## h-BN (P63/mmc), Al on B's site next to B on N's site, at the measured lattice, charge +3, spin 1/2, about Cs symmetry, nucleus: B with 3 N at 1.42 to 1.51 Å, 2.55 Å from the atom with the most spin, mean of 2 alike
PBEsol on HSE06 geometries results
isotropic ¹¹B hyperfine coupling a: 15.2 MHz
axial ¹¹B hyperfine coupling b (A∥ = a + 2b): 1.64 MHz
quadrupole coupling eQVzz/h of ¹¹B: 3.38 MHz
net spin on the atom (in its Voronoi cell): 0.013 electrons